First-principles data

## Si substituting for Cu at the Σ5 (310)[001] symmetric tilt grain boundary in θ-CuAl2, 1.1 solute atoms per nm²
GGA-PBEsol results
remark: not checked against measurements; may include another fault beside the boundary; the solute's site lies off the boundary plane
segregation energy from the same sort of site in bulk CuAl2 (negative if bound) at the most stable site: 0.02 eV

## one zinc atom incorporated on the aluminum sublattice in the outermost plane of the aluminum-terminated (100) face of NiAl
rev-vdW-DF2 results
remark: this method missed its lab check on pure metals; the clean slab may be magnetic
Zn_Al defect formation energy with chemical potentials from solid Zn and solid Al: 0.09 eV

## Ni2Si (Pnma), Nb diffusing by the vacancy mechanism, on Ni's site, paired with a vacancy of Ni, axes b < a < c
PBEsol on r2SCAN geometries results
remark: not checked against measurements
solute–vacancy binding enthalpy at 0 K (positive when the pair is bound): 0.29 eV

## clean GaN(10-10) surface after uptake of 8.1 Cl atoms/nm², reaction Cl(g) → Cl(surface), 0.99 nm² cell
RPBE//r2SCAN+rVV10 results
remark: not checked against measurements; a rebuilt layer, which a real surface needn't reach
coverage-averaged reaction energy, 0 → this coverage: -2.49 eV

## reactant complex of the gas-phase ligand exchange Sc(MeCp)3 + Al(CH3)3 → Sc(MeCp)2(CH3) + Al(MeCp)(CH3)2, singlet
ωB97X-D3(BJ) results
d(Al–C) for the bond formed by the reaction: 2.35 Å
bond order (Mayer) of the Al–C bond formed on going from reactants to products: 0.40

## transition state of the gas-phase abstraction Rh(MeCp)(chd) + F → Rh(cyclo[CH2CHCHCHCHCH])(MeCp) + HF, doublet path; chd: 1,3-cyclohexadiene
ωB97X-D3(BJ) results
imaginary frequency magnitude: 1312 cm^-1
r(Rh–F) for the extra bond linking the two reactants: 2.21 Å
Mayer bond order of the extra rhodium–fluorine bond connecting the two reactant fragments: 0.30
q_Hirshfeld (first reactant fragment): 0.25 e
integrated spin density on the atoms of reactant 1: 0.95

## ZrSi2 (Cmcm), F bound to the Si vacancy, the lowest of the inequivalent Si sites
PBEsol on rescaled r2SCAN geometries results
remark: not checked against measurements
log₁₀(N_vac/N_host) for a trapped F fraction of 0.5 at T = 100 °C: -29.2
log₁₀(N_vac/N_host) for a trapped F fraction of 0.5 at T = 400 °C: -16.6
log₁₀(N_vac/N_host) for a trapped F fraction of 0.5 at T = 800 °C: -10.7

## Si(001)-2×1 surface without adsorbates, band of the symmetric Si-H stretch of SiH2 bonded to C and Ge (one mode per cell) at the reacting site after the step SiH3CH3(g) → SiH2CH3* + H* (at neighbouring atoms of two dimers in one row (bare Ge and bare Ge)), 2.4 nm² cell
r2SCAN+rVV10 results
remark: not checked against measurements; the product may have lower forms
infrared intensity per cell for polarization perpendicular to the surface: 28 km/mol